Formula  Space group  Theory  Remark  Result
I41/amd TiO2(101) on Pnnm FeP2(001), fit 2  -  r²SCAN+rVV10 with HSE06 band edges  -  valence band offset E_v(TiO₂) − E_v(FeP₂) -2.50 eV; conduction band offset E_c(TiO₂) − E_c(FeP₂) -0.524 eV
Eu on In2AsP(001)  -  DFT (r2SCAN)  -  interfacial energy -4.13 J/m^2
hexagonal C(0001) deposited on monoclinic ScNbO₄(010)  -  r²SCAN+rVV10 with HSE06 band edges  this method failed a lab check: a barrier's change between two metals on one substrate  Schottky barrier height for electrons 1.68 eV; Schottky barrier height for holes 3.45 eV
MgAl2S4 on MoTeS  -  HSE06 with r²SCAN's spin-orbit shift  -  calculated E_g(MoTeS) 1.49 eV; calculated E_g(MgAl₂S₄) 3.02 eV
cubic TiN(100)/hexagonal PbI₂(0001) [4H polytype] stack  -  r²SCAN+rVV10  -  minimum distance across the interface d_min 3.31 Å; potential step due to the interface dipole -0.806 eV
fcc Pt(110)/monoclinic BiVO₄(111̄) stack  -  r²SCAN+rVV10  this method failed a lab check: work of separation  work of separation per unit area 1.25 J/m^2
1L-W₀.₂₅Mo₀.₇₅Se₂/1L-GaTe  -  r²SCAN+rVV10 with HSE06 band edges  -  conduction band offset E_c(W0.25Mo0.75Se2) − E_c(GaTe) -0.199 eV
PtTe₂/1L SnSe  -  r²SCAN+rVV10  -  work of adhesion W_adh for rigid separation 0.383 J/m^2; interface distance d 3.23 Å; work function Φ of the contact 4.39 eV; vacuum-level shift ΔE_vac upon sheet adsorption -0.124 eV
Ti₂CuGa  No. 123  DFT (r2SCAN)  -  mean atomic volume 14.9 Å3/atom
BL TaTe₄Br  -  r²SCAN+rVV10  -  out-of-plane interlayer stiffness 47.3 GPa/nm; k_s 12.0 GPa/nm; van der Waals gap (nucleus to nucleus) 2.15 Å
β-AlGaO₃–β-Ga₁.₇₅Al₀.₂₅O₃ heterointerface (substrate: β-Ga₂O₃(2̄01))  -  a dielectric-dependent hybrid + SOC  -  conduction band offset E_c(β-Ga1.75Al0.25O3) − E_c(β-AlGaO3) -0.660 eV; calculated E_g(β-AlGaO₃) 6.05 eV; calculated E_g(β-Ga1.75Al0.25O3) 5.25 eV
cubic YIr₂(110) deposited on tetragonal InGaSb₂(100) [zincblende (110)]  -  r²SCAN+rVV10 with HSE06 band edges  this method failed a lab check: a barrier's change between two metals on one substrate  Schottky barrier height for electrons 0.110 eV; Schottky barrier height for holes 0.00199 eV
P213 FeSi(100) on P4/nmm Bi2OS2(001)  -  r²SCAN+rVV10  -  work of separation per unit area 1.49 J/m^2; minimum distance across the interface d_min 2.10 Å; potential step due to the interface dipole 0.319 eV
P3121 IrGe4(10-11) on Pa-3 MgSe2(100)  -  r²SCAN+rVV10 with HSE06 band edges  this method failed a lab check: a barrier's change between two metals on one substrate  Schottky barrier height for electrons 1.74 eV; Schottky barrier height for holes 0.925 eV
hexagonal FeSn(101̄0)/cubic Xe(100) stack  -  r²SCAN+rVV10  this method failed a lab check: work of separation  work of separation per unit area 0.168 J/m^2
trigonal NiTe₂(0001)/monoclinic YTaO₄(010) stack  -  r²SCAN+rVV10  this method failed a lab check: work of separation  work of separation per unit area 0.366 J/m^2
cubic HfW₂(110) deposited on cubic BeSe(110)  -  r²SCAN+rVV10 with HSE06 band edges  this method failed a lab check: a barrier's change between two metals on one substrate  Schottky barrier height for electrons 1.73 eV; Schottky barrier height for holes 1.61 eV
Ti₃NbAl₂C₂  No. 156  DFT (r2SCAN)  -  adhesion work on the Ru(0001) surface (r2SCAN meta-GGA) 5.01 J/m^2; wetting ratio with the ruthenium (0001) surface calculated using the r²SCAN meta-GGA 0.89
trigonal PtSe₂(0001) deposited on trigonal BaMg₂P₂(0001)  -  r²SCAN+rVV10 with HSE06 band edges  this method failed a lab check: a barrier's change between two metals on one substrate  Schottky barrier height for electrons 1.43 eV; Schottky barrier height for holes 0.323 eV
Pm-3m NdHg(111) on Fm-3m HfO2(111)  -  r²SCAN+rVV10 with HSE06 band edges  this method failed a lab check: a barrier's change between two metals on one substrate; 4f levels left out  Schottky barrier height for electrons 0.734 eV; Schottky barrier height for holes 4.70 eV
1L-HfNI/1L-InSe  -  r²SCAN+rVV10 with HSE06 band edges  this method failed a lab check: barrier for holes  valence band offset E_v(InSe) − E_v(HfNI) -1.20 eV
cubic SiGe(110)/tetragonal PbClF(001) stack  -  r²SCAN+rVV10  -  work of separation per unit area 0.348 J/m^2; minimum distance across the interface d_min 2.28 Å; potential step due to the interface dipole 0.0460 eV
F-43m HfPdSn(100) on Fm-3m MnO(100)  -  r²SCAN+rVV10 with HSE06 band edges  -  valence band offset E_v(HfPdSn) − E_v(MnO) 1.15 eV; conduction band offset E_c(HfPdSn) − E_c(MnO) -1.28 eV
I-42m V3S(110) on Fm-3m YH2(110)  -  r²SCAN+rVV10  -  work of separation per unit area 1.96 J/m^2; minimum distance across the interface d_min 1.82 Å; Φ(V₃S) − Φ(YH₂) 2.32 eV